Computed values

crystal	space group	system	functional	remark	result	measured
B-Ta2O5	-	+2.25% [100] uniaxial strain	evGW0@r²SCAN	-	calculated Eg 4.70 eV	unstrained Ta2O5 (phase not stated): band gap 3.85 eV (crystalline)
tetragonal Co1 Fe1 Ga1 Ru1	P42/mmc, #131	-	DFT (PBEsol)	-	mass density 9.713 g/cm^3; mean nearest-neighbour distance 2.512 Å	-
Cd2Hg3S2Se3	Cm	-2.4% biaxial strain in the (100) plane	MACE-MPA-0 (machine-learned potential)	-	volume 28.4 Å³/atom	-
CdMnOS	P4/nmm	-	DFT (PBEsol)	not the ground state	net spin moment 1.09 μB per atom	-
Fe7Cr6	R-3m	+1% biaxial strain in the (0001) plane	r2SCAN meta-GGA	doubtful	calculated Eg 0.00 eV	-
AgCuIn4	C2/m	-	DFT (PBEsol)	doubtful: it relaxed to a cell whose proportions differ from the given one's by over 8%	lowest Γ-point phonon frequency excluding acoustic modes (imaginary reported as negative) 22.56 cm-1	-
trigonal Mo1 O2 Sn1	P3m1, #156	-	HSE06 hybrid DFT	-	near-Fermi-level density of states (DOS, window half-width ≈ 0.2 eV) 0.288 states/eV per atom; mean Fermi velocity ⟨vF⟩ 7.305 10⁵ m/s	-
α-Li3N	-	-	r2SCAN meta-GGA	-	average high-frequency dielectric constant 5.114; n∞ (orientational average) 2.261	refractive index 2.12 (at 589 nm)
rock-salt TiC	Fm-3m	-0.5% uniaxial strain along [110]	MEAM (force field)	-	energy relative to the unstrained structure 0.306 meV per atom; uniaxial stress (+ tensile, − compressive) -1.822 GPa	-
orthorhombic Br1 F3 Pd1 Tl2	Amm2, #38	under +2.25% shear between [001] and [100]	r2SCAN meta-GGA	-	electron effective mass 0.94 m_e	-
cubic C3 Y4	I-43d, #220	under 4.5 GPa pressure	r2SCAN meta-GGA	-	hole effective mass mh* harmonically averaged over directions 0.177 m_e	-
monoclinic Ag2 Cr1 Cu2 Te4	C2/m, #12	cell parameters taken from Na2Cu2CrTe4	HSE06 hybrid DFT	-	net spin moment 0.30 μB per atom	-
orthorhombic C1 Hf3 N3 Nb1	Amm2, #38	-	DFT (PBEsol)	-	near-Fermi-level density of states (DOS, window half-width ≈ 0.2 eV) 0.299 states/eV per atom	-
monoclinic C4H10F4GeS2	P21/c, #14	under 4.5 GPa pressure	r²SCAN+D3(BJ)	doubtful	hole effective mass mh* harmonically averaged over directions 7.917 m_e	-
monoclinic Ir1 Ni1 Pt2 Si4	Pm, #6	-	MACE-MPA-0 (machine-learned potential)	without LO-TO splitting	highest Γ-point phonon frequency 415 cm-1	-
tetragonal Ni2 W1	I4/mmm, #139	-	DFT-LDA	-	E_form -0.06 eV atom⁻¹	-